{"compound": "Ti2Ni", "space_group": "Fd-3m", "method": "LDA", "shear modulus G [GPa]": 42, "Young modulus [GPa]": 115}
{"compound": "CuHf2S4", "space_group": "Fd-3m", "method": "r2SCAN+rVV10", "bulk modulus B [GPa]": 103}
{"compound": "LaRu4Ge6", "space_group": "I-42m", "method": "r²SCAN", "V/N [Å³ per atom]": 17.8}
{"compound": "Cu2SiSe3", "space_group": "Cc", "system": "v_Cu× defect, Cu-rich conditions", "method": "r²SCAN", "defect formation energy [eV]": -0.04}